| crystal | space group | case | method | computed band gap [eV] | measured |
|---|---|---|---|---|---|
| orthorhombic iodine | - | - | GW (G0W0 from r²SCAN) | 2.00 | band gap = 1.3 eV |
| barium nickelate | P63mc | under biaxial strain of +2.25% in the (0001) plane | DFT-HSE06 | 3.14 | - |
| C7H9N | Fdd2 | at 1.5 GPa | DFT (LDA) | 3.57 | - |
| CdSnS | P3m1, #156 | +1.2% (0001) biaxial strain | DFT-HSE06 | 0.00 | - |
| KAuS<sub>2</sub> | Cmcm, #63 | keeping the RbAuS<sub>2</sub> lattice | DD-r²SCANH | 2.64 | - |
| BaCoGa<sub>6</sub> | P4/mmm, #123 | - | DFT-PBEsol | 0.00 | - |
| HfAlGe | Cmcm | +1.5% biaxial strain in the (001) plane, other dimensions held | DFT (LDA) | 0.00 | - |
| Mg<sub>2</sub>Pd<sub>6</sub>B | Fm-3m, #225 | +1.5% [110] uniaxial strain | DFT-PBEsol | 0.00 | - |
| WMo<sub>2</sub>Se<sub>4</sub>Te<sub>2</sub> | P3m1, #156 | +2.4% [11-20] uniaxial strain | HSE06+D3 | 0.75 | - |
| MgCuZn<sub>2</sub>Se<sub>4</sub> | I-42m, #121 | -2% [100] uniaxial strain | AM05 | 0.00 | - |
| C<sub>4</sub>Cl<sub>4</sub>S<sub>3</sub> | P-1, #2 | -0.75% (001) biaxial strain | PBE0 | 3.92 | - |
| ZnPb<sub>2</sub>SnTe<sub>4</sub> | P2/m, #10 | - | HISS | 0.00 | - |
| Sn<sub>2</sub>Pb<sub>9</sub>Si<sub>5</sub> | R3m, #160 | - | BEEF-vdW | 0.00 | - |
| Mn<sub>3</sub>PtPdNi<sub>7</sub> | Pmmm, #47 | - | LDA+SOC | 0.00 | - |
| CuPdN<sub>2</sub> | I-42d, #122 | - | MVS | 0.00 | - |
| scheelite ErAsO<sub>4</sub> | - | - | DFT-HSE06 | 5.99 | - |